First-principles data

When Cu5O4F in Cmmm is calculated with r2SCAN, the energy of formation is -0.81 eV/atom.
We ran r²SCAN+rVV10 on Au2Sn2O3 in P4/nmm and found that its energy of formation is -1.02 eV/atom.
We ran r²SCAN+rVV10 on Ru2SO6 in P212121 and found that its energy of formation is -1.16 eV/atom.
When Cr5B4 in Immm is calculated with r2SCAN, the energy of formation is -0.33 eV/atom.
We ran r²SCAN+U+rVV10 on Cu3Fe3Sc5CrO15 in P31m and found that its energy of formation is -2.58 eV/atom.
When ZnGa2HfS6 in C2/m is calculated with r²SCAN+rVV10, the energy of formation is -1.14 eV/atom.
When Ti2Pt3Ag in P4/mmm is calculated with r2SCAN, the energy of formation is -0.79 eV/atom.
When RhSiSb in P1 is calculated with r²SCAN+rVV10, the energy of formation is -0.46 eV/atom.
When NbSiO4 in I4/mcm is calculated with r2SCAN, the energy of formation is -2.59 eV/atom.
We ran r2SCAN on SnGeAs2 in I-42d and found that its energy of formation is 0.16 eV/atom.
When HfTiSe3 in R3m is calculated with r²SCAN+rVV10, the energy of formation is -1.33 eV/atom.
We ran r²SCAN+rVV10 on MgHg3O4 in P-1 and found that its energy of formation is -1.07 eV/atom.
We ran r²SCAN+rVV10 on FeSc2TaS6 in P-31m and found that its energy of formation is -1.53 eV/atom.
When Pd8Si in Cmmm is calculated with r2SCAN, the energy of formation is -0.27 eV/atom.
We ran r2SCAN on TaNi4CuZn4 in R-3m and found that its energy of formation is -0.21 eV/atom.
When InBS3 in C2/c is calculated with r²SCAN+rVV10, the energy of formation is -0.53 eV/atom.